DFT results

Compound, Space group, Method, ρ [g/cm^3], Nearest-neighbor distance averaged over all atoms [Å], a [Å], Length of lattice vector c [Å], avg. 1NN shell distance (Fe site) [Å]
tetragonal YTi₂Fe₃, P4/mmm, DFT-r2SCAN, 6.799, 2.591, 3.031, 9.360, 2.784